First-principles data

Task: estimate the HSE06 result for monoclinic In3GaBNP4 (space group Cm).
Answer: mixing enthalpy with respect to Cm Ga4BNP4 and Cm In4BNP4 7.291 meV atom⁻¹